DFT results

| Compound | Symmetry | Case | Method | Result |
|---|---|---|---|---|
| CsCuAs | #2 | - | r2SCAN | density of states N(E) averaged over approximately E_F ± 0.4 eV 0.597 states/eV per atom |
| Y8SbTe4Se3 | #166 | neutral C_{i} defect, supercell of 32 atoms | rev-vdW-DF2 | density of states N(E) averaged over approximately E_F ± 0.4 eV 0.378 states/eV per atom |
| Ba2CuO4 | #139 | - | r2SCAN+rVV10 | density of states N(E) averaged over approximately E_F ± 0.4 eV 0.537 states/eV per atom |
| A15 Cr3Pt | Pm-3n | - | r2SCAN+SOC | density of states N(E) averaged over approximately E_F ± 0.4 eV 1.317 states/eV per atom |
| Sr2ZrTaO6 | P-1 | neutral O vacancy (site 1 of 3), 30-atom cell | HSE06 | density of states N(E) averaged over approximately E_F ± 0.4 eV 0.222 states/eV per atom |
| Ir7Ni | #225 | - | HSE06 | density of states N(E) averaged over approximately E_F ± 0.4 eV 0.579 states/eV per atom; DOS spin polarization near E_F -19.85 %; max. atomic spin moment m_s 1.308 μB |
| CoAlSi | #216 | - | HSE06 | density of states N(E) averaged over approximately E_F ± 0.4 eV 0.487 states/eV per atom |
| A15 Cr | - | Sc_{Cr} defect (12-fold site), site fraction 1/32 | HSE06 | density of states N(E) averaged over approximately E_F ± 0.4 eV 0.553 states/eV per atom |
| Nb2V3Al | #166 | - | HSE06 | density of states N(E) averaged over approximately E_F ± 0.4 eV 0.786 states/eV per atom |
| CaAu6Zn6 | #191 | neutral Zn_{Au} defect (14-fold site), supercell of 39 atoms | PBEsol | density of states N(E) averaged over approximately E_F ± 0.4 eV 0.318 states/eV per atom |
| LaY6LuSi8 | #8 | - | PBEsol | density of states N(E) averaged over approximately E_F ± 0.4 eV 0.606 states/eV per atom; G_VRH 62.07 GPa; aggregate Young's modulus Y (VRH) 151.3 GPa; highest zone-center phonon frequency of the computed cell 361.9 cm^-1; mixing enthalpy with respect to Cm LaY3Si4 and Cm Y3LuSi4 -2.145 meV atom⁻¹; isotropic Poisson ratio (VRH) 0.219 |
| ordered PtS1.25Te0.75 | #6 | neutral S_{i} defect, supercell of 24 atoms | rVV10 | density of states N(E) averaged over approximately E_F ± 0.4 eV 0.248 states/eV per atom |
| Sc4Pd2NiZn | #166 | neutral Va_{Ni} defect, supercell of 32 atoms | r2SCAN+rVV10 | density of states N(E) averaged over approximately E_F ± 0.4 eV 0.681 states/eV per atom |
| Ni2As | #225 | Ag_{Ni} defect, site fraction 1/16 | HSE06 | density of states N(E) averaged over approximately E_F ± 0.4 eV 0.569 states/eV per atom |
| Mg8LaAg4 | #139 | Pb_{Ag} defect, 6.25% Pb-doped | r2SCAN+rVV10 | density of states N(E) averaged over approximately E_F ± 0.4 eV 0.477 states/eV per atom |
| Ti2Pd9Al | #123 | Zn_{Al} defect, site fraction 1/4 | PBEsol | density of states N(E) averaged over approximately E_F ± 0.4 eV 0.520 states/eV per atom |
| Sr7Au3 | #186 | neutral Va_{Sr} defect (site 3 of 3), supercell of 40 atoms | HSEsol | density of states N(E) averaged over approximately E_F ± 0.4 eV 0.630 states/eV per atom |
| NpSbSe | #129 | neutral Sb_{i} defect, supercell of 24 atoms | r2SCAN | density of states N(E) averaged over approximately E_F ± 0.4 eV 0.577 states/eV per atom; DOS spin polarization near E_F 61.57 %; total magnetization of the cell 30.34 μB; max. atomic spin moment m_s 3.867 μB |
| TaNbW6 | P4/mmm | neutral W vacancy (site 1 of 3), 32-atom cell | BLYP | density of states N(E) averaged over approximately E_F ± 0.4 eV 0.613 states/eV per atom |
| RhPt5In2 | Pbam | neutral Pt vacancy (site 3 of 3), 32-atom cell | r2SCAN | density of states N(E) averaged over approximately E_F ± 0.4 eV 0.744 states/eV per atom |
| NbPt3 | P21/m | Bi substituting for Nb (site 2 of 2), 1 in 8 | r2SCAN | density of states N(E) averaged over approximately E_F ± 0.4 eV 0.493 states/eV per atom |
| tetragonal YC2 | #139 | - | r2SCAN | density of states N(E) averaged over approximately E_F ± 0.4 eV 0.250 states/eV per atom |
| CaLa3Te4 | Cmmm | neutral Te vacancy (next to 2 Ca and 4 La), 32-atom cell | HSE06 | density of states N(E) averaged over approximately E_F ± 0.4 eV 0.491 states/eV per atom |
| TaMoS4 | #160 | Bi_{Ta} defect, site fraction 1/4 | r2SCAN | density of states N(E) averaged over approximately E_F ± 0.4 eV 0.187 states/eV per atom |
| VSnO2 | #166 | Bi_{Sn} defect, site fraction 1/7 | PBEsol | density of states N(E) averaged over approximately E_F ± 0.4 eV 0.719 states/eV per atom; DOS spin polarization near E_F 83.42 %; total magnetization of the cell 12.94 μB; max. atomic spin moment m_s 1.530 μB |
| Ti2FeRh5B2 | P4/mbm | - | HSE12 | density of states N(E) averaged over approximately E_F ± 0.4 eV 0.207 states/eV per atom; DOS spin polarization near E_F -30.99 %; max. atomic spin moment m_s 3.538 μB |
| ScRh2NiB | #123 | - | PBEsol | density of states N(E) averaged over approximately E_F ± 0.4 eV 0.167 states/eV per atom |
| ordered W0.8Mo0.2C | #187 | Ta_{W} defect (site 1 of 2), site fraction 1/16 | r2SCAN+SOC | density of states N(E) averaged over approximately E_F ± 0.4 eV 0.187 states/eV per atom |
| YIrAsO | #129 | - | r2SCAN+D3(BJ)-ATM+SOC | density of states N(E) averaged over approximately E_F ± 0.4 eV 0.287 states/eV per atom |
| PdCu2In | #123 | neutral Va_{In} defect, supercell of 32 atoms | mTASK | density of states N(E) averaged over approximately E_F ± 0.4 eV 0.298 states/eV per atom |
| Zr3CoPtNiAl3 | #143 | neutral O_{i} defect, supercell of 27 atoms | r2SCAN | density of states N(E) averaged over approximately E_F ± 0.4 eV 0.460 states/eV per atom |
| Pd3Ni4 | #160 | - | optB88-vdW | density of states N(E) averaged over approximately E_F ± 0.4 eV 1.517 states/eV per atom; DOS spin polarization near E_F -55.72 %; max. atomic spin moment m_s 0.787 μB |